DFT results

We ran DFT (LDA) on Ba2CaSb2 (space group P-3m1) (lattice fixed to that of Ba2SrSb2) (remark: doubtful: the gap is so narrow that the bands may be crossed or inverted) and found that its computed smallest direct gap is 0.355 eV.
When AlBTe4Zn (space group I-4) is calculated with DFT (r2SCAN), the computed smallest direct gap is 2.082 eV.
We ran hybrid DFT (HSE06) on As2BRb3 (space group C2/c) and found that its computed smallest direct gap is 2.368 eV.
We ran hybrid DFT (HSE06) on Hg4MgSe4Te (space group Imm2) and found that its computed smallest direct gap is 0.302 eV.
We ran EV93 on potassium calcium bromide (space group Cmcm) ((001) in-plane biaxial strain of -1.5%) and found that its computed smallest direct gap is 5.127 eV.
We ran hybrid DFT (HSE06) on GeI3Tl (space group R-3) (lattice fixed to that of TlSnI3) and found that its computed smallest direct gap is 3.465 eV.
When BiLaNa2Te4 (space group P2/m) is calculated with HISS, the computed smallest direct gap is 2.270 eV.
We ran GW (G0W0 from r2SCAN) on HfS10Zr4 (space group C2/m) and found that its computed smallest direct gap is 2.024 eV.